First-principles data

The (110) surface plane of RuHfSc4 (P4/mmm) (6.8 Å thick layer) was studied in PBEsol, where its surface energy equals 1.5 J/m². The (101) surface plane of In4AgAu (P4/mmm) (15.1 Å thick layer) was studied in r2SCAN+SOC, where its surface energy equals 0.7 J/m². The (100) surface of Rh3Cu (I4/mmm) (9.3 Å film) was studied in HSE06 (remark: doubtful: it includes the strain energy of another functional's geometry), where its surface energy equals 2.3 J/m². Within r2SCAN, the (001) surface of Sc2MoO6 (P42/mnm) (9.3 Å film) is found to have a surface energy of 1.4 J/m². The (110) surface of TaNb2Mn3 (P4/mmm) (4.3 Å film) was studied in r2SCAN, where its surface energy equals 2.3 J/m². The (10-10) surface plane of Au6MgBa2Si (R-3m) (7.8 Å thick layer) was studied in LDA (remark: doubtful: it includes the strain energy of another functional's geometry), where its surface energy equals 1.0 J/m². The (010) surface plane of AlNi2P (P2_1/c) (5.4 Å thick layer) was studied in PBEsol, where its surface energy equals 1.6 J/m². Within r2SCAN+D3(BJ), the (100) surface of CsSrCl3 (P4/mbm) (11.6 Å film) (remark: doubtful: it includes the strain energy of another functional's geometry) is found to have a surface energy of 0.3 J/m². The (11-20) surface of Ti4GaC2Se (P-6m2) (6.3 Å film) was studied in r2SCAN, where its surface energy equals 2.1 J/m². The (11-20) surface plane of RuMoNbC (P-6m2) (4.5 Å thick layer) was studied in PBEsol, where its surface energy equals 2.9 J/m². The (010) surface plane of indium sulfide (P2_1/m) (13.6 Å thick layer) was studied in r2SCAN (remark: doubtful: it includes the strain energy of another functional's geometry), where its surface energy equals 0.4 J/m². Within MACE-MPA-0 (machine-learned potential), the (100) surface of YCoSb2 (P4/nmm) (8.5 Å film) is found to have a surface energy of 0.7 J/m². The (010) surface plane of ordered In0.5Ga0.5S (C2/c) (11.9 Å thick layer) was studied in PET-OMAD-S (machine-learned potential), where its surface energy equals 0.2 J/m². The (110) surface plane of K2RbH2F (I4/mmm) (11.2 Å thick layer) was studied in HSE06, where its surface energy equals 0.1 J/m². The (001) surface plane of scandium monogermanide (Pnma) (5.4 Å thick layer) was studied in WC (remark: doubtful: it includes the strain energy of another functional's geometry), where its surface energy equals 1.8 J/m². Within PBEsol, the (101) surface of Ir2Co (I4/mmm) (10.3 Å film) is found to have a surface energy of 3.1 J/m².